orthorhombic TaW2MoSe8 (No. 25) / PBE+D3(BJ) / density of states within about 0.4 eV of the Fermi energy 0.259 states/eV per atom